According to optB86b-vdW, AbA/CaC/AcA/CbC-stacked 4-layer WS2 (site letters run upward through the stack, cations lowercase and anions uppercase) (remark: not checked against measurements) has an a (fixed at the monolayer value) of 3.168 Å, a per-interface interlayer cohesive energy of 25.15 meV/Å^2, a potential step (top vacuum minus bottom vacuum) of 0.0 mV and an out-of-plane 2D polarisation (positive upwards) of 0.000 pC/m. At the rev-vdW-DF2 level, a parallel-aligned MoSe2 bilayer undergoing in-plane interlayer translation from AbA BcB to AbA CaC registry (compressive normal stress of 0.5 GPa across the layers, letters run bottom to top, capital letters denote anions) (remark: not checked against measurements) shows an a (fixed at the monolayer value) of 3.294 Å, a change in the electrostatic potential offset (upper vacuum plateau minus lower) of 123.4 mV, a switchable 2D polarization (half the absolute change in out-of-plane dipole moment per unit area) of 0.546 pC/m, a 2D elastic stiffness constant C11 of the monolayer of 115.6 N/m and a 2D elastic stiffness constant C12 of the monolayer of 25.0 N/m. At the r²SCAN+rVV10 level, 6L-MoS2 in the AbA-BcB-AbA-BcB-AbA-BcB configuration (site letters run upward through the stack, cations lowercase and anions uppercase) shows an a (fixed at the monolayer value) of 3.171 Å, a potential step (top vacuum minus bottom vacuum) of -53.9 mV and an out-of-plane 2D polarisation (positive upwards) of -0.477 pC/m. According to r²SCAN+rVV10, a parallel bilayer of Bi2Se3 on InSe sliding from AbbA BcAbC to AbbA CaBcA stacking (site order bottom to top, uppercase = anion, coherently strained layers) (remark: not checked against measurements) has a unit-cell parameter of 4.071 Å, an in-plane biaxial strain of the InSe layer of 1.66 %, an in-plane biaxial strain of the Bi2Se3 layer of -1.35 %, a change in the electrostatic potential offset (upper vacuum plateau minus lower) of 2.8 mV, a switchable 2D polarization (half the absolute change in out-of-plane dipole moment per unit area) of 0.012 pC/m and an interlayer binding energy (in AbbA CaBcA stacking) of 16.28 meV/Å². At the LDA level, a bilayer of PtSSe (S-Pt-Se from the bottom) on H-MoTe2 sliding from AbA BcA to AbA CaB stacking (sites lettered from the bottom, anions in capitals, strained to a common lattice) (remark: not checked against measurements) shows a unit-cell parameter of 3.526 Å, a change in the electrostatic potential offset (upper vacuum plateau minus lower) of 261.5 mV, a switchable 2D polarization (half the absolute change in out-of-plane dipole moment per unit area) of 1.158 pC/m, a sliding barrier (out of AbA BcA stacking) of 55.63 meV per unit cell, a sliding barrier per area (out of AbA BcA stacking) of 5.166 meV/Å² and a barrier height ΔE for sliding out of the AbA CaB registry of 19.76 meV per unit cell. According to optB86b-vdW, a 6-layer stack of H-MoTe2 in AbA BcB CaC AbA BcB CaC stacking (site letters run upward through the stack, cations lowercase and anions uppercase) (remark: not checked against measurements) has an a (fixed at the monolayer value) of 3.518 Å, a per-interface interlayer cohesive energy of 24.96 meV/Å^2, a potential step (top vacuum minus bottom vacuum) of -284.3 mV and an out-of-plane 2D polarisation (positive upwards) of -2.517 pC/m. At the r²SCAN+rVV10 level, a stack of α-In2Se3-type Ga2Se3 (fourfold side up), α-In2Se3-type Ga2Se3 (fourfold side up) and α-In2Se3-type Ga2Se3 (fourfold side down) (bottom to top) in AcBbA BaCcB CaAbC stacking (sites lettered from the bottom, anions in capitals) (remark: not checked against measurements) shows an a (fixed at the monolayer value) of 3.776 Å and a magnitude of the electrostatic potential step across a lone α-In2Se3-type Ga2Se3 layer on this lattice of 1.285 V. According to rev-vdW-DF2, a 4-layer stack of InSe in AbbA BaaB AbbA BaaB stacking (sites lettered from the bottom, anions in capitals) (remark: not checked against measurements) has an a (fixed at the monolayer value) of 4.035 Å, a per-interface interlayer cohesive energy of 15.50 meV/Å^2, a potential step (top vacuum minus bottom vacuum) of 0.0 mV and an out-of-plane 2D polarisation (positive upwards) of 0.000 pC/m. At the LDA level, an antiparallel bilayer of HfSe2 sliding from AbC AcB to AbC BaC stacking (under a vertical pressure of 2 GPa, sites lettered from the bottom, anions in capitals) (remark: not checked against measurements) shows an a (fixed at the monolayer value) of 3.674 Å, a change in the electrostatic potential offset (upper vacuum plateau minus lower) of -259.1 mV, a switchable 2D polarization (half the absolute change in out-of-plane dipole moment per unit area) of 1.147 pC/m, an interlayer sliding barrier of 24.03 meV per unit cell, an interlayer slip barrier per unit interface area of 2.055 meV/Å^2 and a peak shear stress between the layers of 487 MPa. At the LDA level, 6L-WSe2 in the AbA-BcB-AbA-BcB-AbA-BcB configuration (site letters run upward through the stack, cations lowercase and anions uppercase) (remark: not checked against measurements) shows an a (fixed at the monolayer value) of 3.252 Å, a potential step (top vacuum minus bottom vacuum) of -67.8 mV and an out-of-plane 2D polarisation (positive upwards) of -0.600 pC/m. At the rev-vdW-DF2 level, an AbA BaB AbA stacked MoSe2/MoSe2/WSe2 heterostructure with WSe2 on top (site order bottom to top, uppercase = anion, coherently strained layers) (remark: not checked against measurements) shows a unit-cell parameter of 3.296 Å, a per-interface interlayer cohesive energy of 23.01 meV/Å^2, a potential step (top vacuum minus bottom vacuum) of 40.0 mV and an out-of-plane 2D polarisation (positive upwards) of 0.354 pC/m. According to LDA, an antiparallel SnS2 homobilayer switching from AbC AcB to AbC BaC stacking by interlayer sliding (compressive normal stress of 1 GPa across the layers, letters run bottom to top, capital letters denote anions) (remark: not checked against measurements) has an a (fixed at the monolayer value) of 3.619 Å, a change in the electrostatic potential offset (upper vacuum plateau minus lower) of -79.8 mV, a switchable 2D polarization (half the absolute change in out-of-plane dipole moment per unit area) of 0.353 pC/m, an interlayer sliding barrier of 33.49 meV per unit cell, an interlayer slip barrier per unit interface area of 2.953 meV/Å^2 and a peak shear stress between the layers of 715 MPa. At the rev-vdW-DF2 level, an antiparallel bilayer van der Waals heterostructure of SnSe2 on ZrSe2 switching from the AbC AcB to the AbC BaC state by sliding (site order bottom to top, uppercase = anion, coherently strained layers) (remark: not checked against measurements) shows a unit-cell parameter of 3.803 Å, a change in the electrostatic potential offset (upper vacuum plateau minus lower) of -134.1 mV and a switchable 2D polarization (half the absolute change in out-of-plane dipole moment per unit area) of 0.594 pC/m. At the r²SCAN+rVV10 level, a 3-layer stack of BN in Ab Ba Ab stacking (site letters run upward through the stack, cations lowercase and anions uppercase) shows an a (fixed at the monolayer value) of 2.498 Å. At the r²SCAN+rVV10 level, a stack of MoS2, WS2 and WS2 (bottom to top) in AbA CaC AcA stacking (sites lettered from the bottom, anions in capitals, strained to a common lattice) (remark: not checked against measurements) shows a unit-cell parameter of 3.173 Å, an in-plane biaxial strain of the MoS2 layer of 0.05 %, an in-plane biaxial strain of the WS2 layer of -0.02 %, a per-interface interlayer cohesive energy of 22.19 meV/Å^2, a potential step (top vacuum minus bottom vacuum) of 87.1 mV and an out-of-plane 2D polarisation (positive upwards) of 0.771 pC/m. According to r²SCAN+rVV10, a 4-layer stack of MoSi2N4 in AbBcBbA BcCaCcB AbBcBbA BcCaCcB stacking (sites lettered from the bottom, anions in capitals) has an a (fixed at the monolayer value) of 2.891 Å.